Calculated properties

Within r²SCAN on HSE06 geometries, the vacancy–hafnium complex (V_Al–Hf_Al) in aluminium nitride (charge -1, spin 1/2, about C1 symmetry, nucleus: Al with 4 N at 1.87 to 1.89 Å, 1.87 Å from the atom with the most spin) (remark: the sign means little, as η is near 1) is found to have a ²⁷Al quadrupolar coupling constant of 3.08 MHz.
Within PBEsol on HSE06 geometries, the chlorine–carbon complex (Cl_O–C_Al) in alpha-aluminum(III) oxide (charge +1, spin 1/2, about C1 symmetry, nucleus: Al with 6 O at 1.81 to 2.04 Å, 3.03 Å from the atom with the most spin) is found to have a ²⁷Al quadrupolar coupling constant of 3.58 MHz and a local spin population from Voronoi analysis of 0.009 electrons.